Calculated properties

Calculations on the band of the Hf-Cl stretch of Cl bonded to Hf (one mode per cell) at the reacting site after the step O-HfCl3* + H2O → O-HfCl2(OH)* + HCl (earlier: HfCl4 binds at O-H and loses Cl as HCl) on hydroxylated m-ZrO₂(-111) (4.5 μ-OH per nm²) (1.3 nm² supercell) with rev-vdW-DF2 (remark: such values missed their lab check in r2SCAN+rVV10; the product may have lower forms; less sure, as it couples to atoms that were held) yield a harmonic frequency of 339 cm-1. Calculations on Er on Al's site in rhombohedral LaAlO3 (space group R-3c) with r2SCAN meta-GGA yield a distance between Er and its nearest neighbor O in the +1 charge state of 2.09 angstrom, an off-center displacement of Er (charge state +1) of 0.03 angstrom, a distance between Er and its nearest neighbor O in the 0 charge state of 2.10 angstrom and an off-center displacement of Er (charge state 0) of 0.00 angstrom.